| Crystal | Case | Theory | Remark | ¹¹⁵In NMR quadrupolar coupling parameter C_Q [MHz] | EFG tensor asymmetry |
|---|---|---|---|---|---|
| amorphous InGaZnO4 (cooled at 3 K/ps) | In atom (bonded to 6 O at 2.10 to 2.59 Å), defect-free, quenched sample 1 | DFT-r2SCAN | such values missed their lab check, which had only other elements; a learned potential made the glass | -260 | 0.22 |